1. diffusion of the pair of substitutional Ni and a vacancy on Si sites along the (131) twin boundary in C54 TiSi2, axes labelled shortest to longest as a, b, c: RPBE (remark: not checked against measurements) ΔE_seg (reference: same defect in bulk TiSi₂, negative = segregation favored) -1.81 eV